DFT results

| formula | symmetry | system | theory | remark | result |
|---|---|---|---|---|---|
| LiIn₇ | P6̄m2, hexagonal | - | PBEsol | - | density of states within about 0.2 eV of the Fermi energy 0.416 states/eV per atom |
| WC-type MoN | P-6m2 | - | PBE | - | density of states within about 0.2 eV of the Fermi energy 0.560 states/eV per atom; mean magnitude of the group velocity on the Fermi surface 6.108 10⁵ m/s |
| fcc Ir | Fm-3m | - | r2SCAN | - | density of states within about 0.2 eV of the Fermi energy 0.893 states/eV per atom; mean magnitude of the group velocity on the Fermi surface 8.038 10⁵ m/s |
| GeSiCSn | R3m | - | r2SCAN | - | density of states within about 0.2 eV of the Fermi energy 0.024 states/eV per atom |
| Sn₇C | P3m1, trigonal | - | TPSS | doubtful | density of states within about 0.2 eV of the Fermi energy 0.319 states/eV per atom |
| GdCuSn | P63mc | - | PBE | doubtful | density of states within about 0.2 eV of the Fermi energy 0.179 states/eV per atom; spin polarization P close to the Fermi level 18.59 % |
| GeSb₂Te₄ | R3̄m, rhombohedral | - | r2SCAN | doubtful | density of states within about 0.2 eV of the Fermi energy 0.308 states/eV per atom |
| MgSiN₂ | P6̄m2, hexagonal | - | r2SCAN | - | density of states within about 0.2 eV of the Fermi energy 0.552 states/eV per atom; mean magnitude of the group velocity on the Fermi surface 2.025 10⁵ m/s |
| rhombohedral Bi | R-3m | -1.5% biaxial strain in the (0001) plane | vdW-DF | - | density of states within about 0.2 eV of the Fermi energy 0.117 states/eV per atom; E_strained − E_unstrained 2.813 meV/atom; mean in-plane stress σ∥ (positive = tensile) -0.715 GPa |
| Y₂TiAlO₆ | P4/mmm, tetragonal | - | PBEsol | - | density of states within about 0.2 eV of the Fermi energy 0.376 states/eV per atom; spin polarization P close to the Fermi level 28.88 %; largest single-site spin moment (m_max) 0.302 Bohr magnetons |
| MoP | P63/mmc | - | LDA | - | density of states within about 0.2 eV of the Fermi energy 0.828 states/eV per atom; mean magnitude of the group velocity on the Fermi surface 4.840 10⁵ m/s |
| hcp Ta | P63/mmc | - | RPBE | - | density of states within about 0.2 eV of the Fermi energy 1.328 states/eV per atom; mean magnitude of the group velocity on the Fermi surface 4.732 10⁵ m/s |
| AgMnSi | F4̄3m, cubic | - | r2SCAN | - | density of states within about 0.2 eV of the Fermi energy 0.255 states/eV per atom; mean magnitude of the group velocity on the Fermi surface 9.333 10⁵ m/s; spin polarization P close to the Fermi level 41.81 %; largest single-site spin moment (m_max) 4.164 Bohr magnetons |
| PtSTe | P6̄m2, hexagonal | - | SCAN | - | density of states within about 0.2 eV of the Fermi energy 0.559 states/eV per atom |
| Mn₅FeSn₂ | Amm2, orthorhombic | +2.4% biaxial strain in the (010) plane | LDA | - | density of states within about 0.2 eV of the Fermi energy 1.243 states/eV per atom; spin polarization P close to the Fermi level -2.92 %; largest single-site spin moment (m_max) 2.478 Bohr magnetons |
| Mo | - | - | LDA | - | density of states within about 0.2 eV of the Fermi energy 0.629 states/eV per atom; mean magnitude of the group velocity on the Fermi surface 8.084 10⁵ m/s |